Simulation summary

monoclinic ordered MgIn₂GeAs₀.₅P₃.₅ (Cm) was studied in HSE06, where its theoretical band gap equals 1.91 eV.
Within HSE06, trigonal AlCaHSi (P3m1) is found to have a HSE06-calculated scattering efficiency S of the strongest Raman band above 50 cm⁻¹ of 1815.2 10⁻⁹ per cm and steradian, a sum of HSE06 scattering efficiencies of all Raman peaks above 50 cm⁻¹ excluding longitudinal optical phonons of 4919.2 10⁻⁹ per cm and steradian, a HSE06 area fraction of the strongest peak in the Raman spectrum of 37 % and a HSE06 maximum zone-center phonon frequency without the non-analytical term correction of 1286 cm-1.
triclinic ordered AgCdGa₀.₅Al₀.₅Te₁.₅Se₁.₅ (P1) was studied in r2SCAN, where its magnetic moment per atom equals 0.00 μB per atom.
Within r2SCAN+rVV10, the (001) face of monoclinic Ge₂K₂Se₃ (C2/m) is found to have a surface energy γ of 0.24 J m⁻².
Within r2SCAN, the (102) face of orthorhombic ordered Mg₀.₅Cd₀.₅Sb (P2₁2₁2₁) (remark: perhaps lowered by a distortion) is found to have a surface energy γ of 0.48 J m⁻².
Within r2SCAN+rVV10, the (001) face of tetragonal Co₂SnTeZr₂ (P-4m2) (no spin) (remark: may be polar) is found to have a surface energy γ of 2.21 J m⁻².
Within phonons at Γ and the response to a field (r2SCAN+rVV10), HgTe6 (C2) (temperature: 300, bands: hse06, carriers: holes, doping: 19) is found to have an εs (AMSET input) of 43.1 and an effective PO phonon energy ħω_PO of 11 meV.
CuHg2GaTe4 (I-4) was studied in r2SCAN+rVV10, where its ΔEf equals -0.24 eV/atom.
ilmenite-type CoMnO₃ was studied in r2SCAN+U, where its thermal-conductivity-weighted median phonon mean free path Λ50 at room temperature (Boltzmann transport, r2SCAN with Hubbard U) equals 66.2 nm and its four-phonon contribution to the total scattering rate of heat-carrying phonons at room temperature (BTE, r2SCAN+U) equals 5.0 %.
Within r2SCAN0, hexagonal AsLaO₄ (P6₂22) is found to have a V/N of 17.5 Å^3/atom.
Within r2SCANh, rhombohedral BO₃Y (R-3c) is found to have a theoretical lowest direct bandgap of 6.78 eV, a density of 4.15 g/cm3 and an E_hull (compound itself excluded from the hull) of 35 meV per atom.
Within r2SCAN, Li5B4 (P-3m1) (spin-orbit: if heavy) is found to have a lowest principal value of ρe-ph at room temperature from r2SCAN with any correction for spin-orbit interaction of 10.00 μΩ·cm, a maximum-to-minimum directional resistivity ratio from r2SCAN with any spin-orbit coupling correction of 5.12, a phonon contribution to the electrical resistivity at 77 K (Ziman formula) of 0.82 μΩ·cm, a temperature coefficient of the phonon-limited resistivity at room temperature (r2SCAN, with any spin-orbit correction) of 0.548 % per K, a Drude relaxation time at room temperature (r2SCAN, with any spin-orbit correction) of 16.2 fs and an unscreened plasma frequency (r2SCAN, spin-orbit corrected where applicable) of 4.70 eV.